C₂₄H₂₄Cl₆Cu₂N₄O₈(001) slab in P-1, terminated by Cl (out of CCl), with Cl, C, 2 H, Cl (out of CCl), H, C (out of CH), OH, C, CuO₂H₂ (out of CuO₂H₃) and O beneath, from the bulk band edges by hybrid DFT (HSE06) => EA 3.75 eV
BiFe₀.₅Al₀.₅O₃ in R3c, random alloy by r2SCAN+U => mean abs. μ_spin in Fe spheres 3.90 μ_B, mean abs. μ_spin in O spheres 0.06 μ_B
Be1 Hg1 S2 in Pna2₁, S-site Cl, site 4a at 0.11 0.16 0.6, in the growth that favours it most by r2SCAN with HSE06 band edges (remark: further charges may be stable) => defect formation energy ΔHD,q (q = +1, EF = EV) -0.83 eV, defect formation energy ΔHD,q (q = -1, EF = EV) 3.89 eV, defect formation energy ΔHD,q (q = -2, EF = EV) 6.96 eV, defect formation energy ΔHD,q (q = -3, EF = EV) 9.96 eV
monoclinic HfO2 in P21/c, Ti on Hf's site next to interstitial N by hybrid DFT (HSE06) (remark: Ti_Hf–N_i can rearrange into a lower defect) => (3+/2+) level relative to the valence band maximum 1.50 eV, (3+/2+) level's depth below the conduction band minimum 4.19 eV, (2+/+) level relative to the valence band maximum 1.89 eV, (2+/+) level's depth below the conduction band minimum 3.79 eV, (+/-) level relative to the valence band maximum 2.66 eV, (+/-) level's depth below the conduction band minimum 3.02 eV
Br9 K3 Mo2(10-11) slab in P6₃/m, Br-terminated, with K beneath by r2SCAN+U+rVV10 => surface energy γ 0.20 J/m2
Hg4BeSe5 in I-4, Al on Be's site by r2SCAN+rVV10 with HSE06 band edges (remark: Its formation energy is below zero at every Fermi level, so either the crystal takes up this defect in bulk, or a competing phase that would limit it isn't listed) => (+/0) level relative to the valence band maximum 0.62 eV, donor ionization energy (+/0) 0.00 eV
Gd1 I1 Se1 in Pmmn by hybrid DFT (HSE06) => computed 1L band gap 3.34 eV
4H-SiC in P6₃mc, Ar interstitial defect by DD-RSH-CAM => zero-phonon transition energy for electron capture by the q = +2 defect 1.78 eV, relaxation energy for electron capture in charge state +2 0.43 eV, vertical emission energy for radiative electron capture by the +2 state 1.35 eV, emission linewidth at room temperature for electron capture by the +2 charge state 0.44 eV
m-ZrO₂, H interstitial defect by r2SCAN with HSE06 band edges => (+/-) level relative to the valence band maximum 3.91 eV, (+/-) level's depth below the conduction band minimum 1.30 eV
Ca5 Si4(100) slab in C2/m, Ca-terminated, with CaSi beneath by DFT (r2SCAN) => direction-averaged surface stress (tensile positive) 0.7 N/m
La2 Rh1 Si3(20-21) slab in P6/mmm, RhSi₃-terminated, with 4 La beneath by DFT (r2SCAN) => work function φ 3.46 eV
C₁₂H₁₈Al₂Cl₆S₂ in C2/c, vacancy on the H sublattice, site 8f at 0.05 0.51 0.22, in equilibrium with the phases into which the crystal would decompose by r2SCAN+rVV10 with HSE06 band edges => formation energy for EF in the middle of the band gap 2.32 eV
wurtzite ZnO, complex of Zn-site Ga and Zn-site Cu by hybrid DFT (HSE06) => net magnetic moment of the defect with charge +1 1 μ_B, net magnetic moment of the defect with charge 0 0 μ_B
Mg1 O1 in Fm-3m, complex of a H interstitial defect and Mg-site Al by hybrid DFT (HSE06) => (2+/0) level relative to the valence band maximum 4.33 eV, (2+/0) level's depth below the conduction band minimum 2.21 eV
Ag2ZnZr2F14 in C2/m, (100) surface, ending in F (out of AgF3) over AgF2 (out of AgF3) and Zr, from the bulk band edges by DFT (r2SCAN) => EA 7.33 eV
HfNbGaC in P-3m1, (0001) surface, ending in Ga over Nb by DFT (r2SCAN) => work function φ 4.22 eV